Computed values

When an Al atom (bonded to 4 O at 1.76 to 1.95 Å and 1 Zr at 3.20 Å; 1.8 Å from the defect's centre; 1.0 Å into the amorphous Al2O3 from the interface) at an O vacancy (charge +1; spin moment 1 μB; 0.5 Å into the amorphous Al2O3 from the interface) in a stack of amorphous Al<sub>2</sub>O<sub>3</sub> capped with amorphous ZrO<sub>2</sub> is calculated with r2SCAN ΔSCF on HSE06 geometries (remark: atoms' shifts narrowly missed their lab check; one small model of the interface; the mean of any spin-split line; includes a move of the unpaired electrons, which photoemission may not show; the frozen core made Al's shifts 12% off in test molecules), the Al 2p chemical shift from the average binding energy in the bulk-like region of the amorphous Al<sub>2</sub>O<sub>3</sub> in the absence of the defect is -0.78 eV.
When an Al atom (bonded to 1 O at 1.92 Å, 1 C at 2.05 Å and 4 Ti at 2.76 to 3.00 Å; bonded to the added C; in the electrode's outer plane) at interstitial C (0.5 Å outside the electrode's outer plane) in a stack of monoclinic-phase HfO<sub>2</sub>(001) capacitor with Ti<sub>3</sub>AlC(001) electrodes is calculated with PBEsol ΔSCF on r2SCAN geometries (remark: atoms' shifts narrowly missed their lab check; one small model of the interface; the stack's own moments are left out; the frozen core made Al's shifts 12% off in test molecules), the Al 2p XPS peak shift on the binding-energy scale, measured from the mean position inside the defect-free electrode is 0.89 eV, the initial-state Al 2p CLS vs. the mean electrode-interior line without the defect is 0.74 eV and the Al 2p final-state shift vs. the mean peak position in the electrode interior in the absence of the defect is 0.15 eV.
When Al on B's site next to O on N's site in h-BN in P63/mmc (at the measured lattice, charge +1, atom: Al with 3 N at 1.74 to 2.01 Å and 1 O at 1.79 Å, part of the defect) is calculated with r2SCAN ΔSCF (remark: such values missed their lab check, which had only other elements), the Al 2p XPS chemical shift vs. Al on the B site (q = 0) is 2.08 eV, the initial-state Al 2p binding-energy shift with respect to the Al_B defect with charge 0 is 2.00 eV and the final-state contribution to the Al 2p core-level shift relative to Al on the B site in charge state 0 is 0.08 eV.
When an Al atom (bonded to 4 O at 1.73 to 1.81 Å; 2.2 Å from the defect's centre; 2.6 Å into the amorphous Al2O3 from the interface at the Ga face (0001) of Al0.25Ga0.75N) at an O vacancy (charge +2; 3.0 Å into the amorphous Al2O3 from the interface at the Ga face (0001) of Al0.25Ga0.75N) in a stack of Al<sub>2</sub>O<sub>3</sub>/Al<sub>0.25</sub>Ga<sub>0.75</sub>N(0001) interface is calculated with r2SCAN ΔSCF on HSE06 geometries (remark: atoms' shifts narrowly missed their lab check; one small model of the interface; the glass has partly ordered; the frozen core made Al's shifts 12% off in test molecules), the E<sub>B</sub>(Al 2p, with defect) − E<sub>B</sub>(Al 2p, same atom without defect) is 1.08 eV.
We ran PBEsol ΔSCF on HSE06 geometries on an Al atom (bonded to 4 O at 1.78 to 1.86 Å and 1 Cl at 2.49 Å; bonded to the added Cl; at the interface) at an O vacancy with added 2 Cl (charge +2; 1.2 Å into the amorphous InGaZnO4 from the interface) in a stack of amorphous Al2O3 on amorphous InGaZnO4 (remark: atoms' shifts narrowly missed their lab check; one small model of the interface; includes a wider rearrangement of the stack; the frozen core made Al's shifts 12% off in test molecules) and found that its Al 2p chemical shift from the average binding energy in the bulk-like region of the amorphous Al<sub>2</sub>O<sub>3</sub> in the absence of the defect is 0.69 eV, its initial-state component of the Al 2p binding-energy shift, referenced to the average peak position inside the pristine a-Al<sub>2</sub>O<sub>3</sub> is 0.91 eV and its final-state contribution to the Al 2p core-level shift relative to the mean line inside defect-free amorphous Al<sub>2</sub>O<sub>3</sub> is -0.22 eV.
When the Al-La pair (Al<sub>Hf</sub>–La<sub>Hf</sub>) in monoclinic hafnium oxide in P2<sub>1</sub>/c, #14 (charge -2, atom: Al with 6 O at 1.83 to 2.15 Å, part of the defect) is calculated with HSE06 ΔSCF on r2SCAN geometries (remark: such values missed their lab check, which had only other elements), the Al 2p XPS chemical shift vs. Al on the Hf site (q = -1) is -0.49 eV.
When an Al atom (bonded to 4 O at 1.80 to 1.88 Å; 1.9 Å from the defect's centre; 4.1 Å into the amorphous Al2O3 from the interface) at an O vacancy (charge +1; spin moment 1 μB; 4.4 Å into the amorphous Al2O3 from the interface) in a stack of amorphous Al2O3 on β-Ga2O3(-201) is calculated with r2SCAN ΔSCF on HSE06 geometries (remark: atoms' shifts narrowly missed their lab check; one small model of the interface; the glass has partly ordered; the mean of any spin-split line; the frozen core made Al's shifts 12% off in test molecules), the E<sub>B</sub>(Al 2p, with defect) − E<sub>B</sub>(Al 2p, same atom without defect) is 0.27 eV.
We ran HSE06 ΔSCF on an Al atom (bonded to 3 O at 1.76 to 1.80 Å and 1 Al at 2.72 Å; 1.6 Å from the defect's centre; 3.1 Å into the amorphous Al2O3 from the interface) at an O vacancy (charge 0; 3.1 Å into the amorphous Al2O3 from the interface) in a stack of amorphous Al<sub>2</sub>O<sub>3</sub> capped with amorphous HfO<sub>2</sub> (remark: atoms' shifts narrowly missed their lab check; one small model of the interface; the frozen core made Al's shifts 12% off in test molecules) and found that its E<sub>B</sub>(Al 2p, with defect) − E<sub>B</sub>(Al 2p, same atom without defect) is -0.51 eV.
We ran PBEsol ΔSCF on r2SCAN geometries on C on As's site next to Te on As's site in zinc-blende AlAs in F-43m (charge 0, atom: Al with 1 C at 1.99 Å, 2 As at 2.50 Å and 1 Te at 2.77 Å, 2.0 Å from the defect) (remark: such values missed their lab check, which had only other elements; one k-point can split like atoms by about 0.3 eV) and found that its ΔE<sub>B</sub>(Al 2p) relative to the perfect crystal is 0.25 eV.
When an Al atom (bonded to 3 O at 1.77 to 2.17 Å and 1 C at 1.91 Å; 2.1 Å from the defect's centre; 0.9 Å into the amorphous Al2O3 from the interface at the C face (000-1) of 4H-SiC) at an O vacancy (charge +2; 1.8 Å into the amorphous Al2O3 from the interface at the C face (000-1) of 4H-SiC) in a stack of Al<sub>2</sub>O<sub>3</sub> on a 4H-SiC(0001) substrate is calculated with PBEsol ΔSCF on HSE06 geometries (remark: atoms' shifts narrowly missed their lab check; one small model of the interface; includes a wider rearrangement of the stack; atoms move off their sites; the frozen core made Al's shifts 12% off in test molecules), the Al 2p chemical shift from the average binding energy in the bulk-like region of the amorphous Al<sub>2</sub>O<sub>3</sub> in the absence of the defect is 0.50 eV, the initial-state component of the Al 2p binding-energy shift, referenced to the average peak position inside the pristine a-Al<sub>2</sub>O<sub>3</sub> is 1.24 eV and the final-state contribution to the Al 2p core-level shift relative to the mean line inside defect-free amorphous Al<sub>2</sub>O<sub>3</sub> is -0.74 eV.
We ran PBEsol ΔSCF on r2SCAN geometries on the Al-W pair (Al<sub>Zr</sub>–W<sub>Hf</sub>) in ordered Hf<sub>0.5</sub>Zr<sub>0.5</sub>O<sub>2</sub> in Pc, #7 (polar orthorhombic phase, Hf and Zr in alternate (001) planes, charge +1, atom: Al with 6 O at 1.90 to 2.10 Å, part of the defect) (remark: such values missed their lab check, which had only other elements) and found that its Al 2p XPS chemical shift vs. Al on the Hf site (q = -1) is 0.10 eV.
When Li on Al's site next to interstitial H in wurtzite AlN in P63mc (charge -1, atom: Al with 4 N at 1.84 to 1.92 Å and 1 Li at 2.57 Å, 2.6 Å from the defect) is calculated with HSE06 ΔSCF on r2SCAN geometries (remark: such values missed their lab check, which had only other elements), the ΔE<sub>B</sub>(Al 2p) relative to the perfect crystal is -0.72 eV.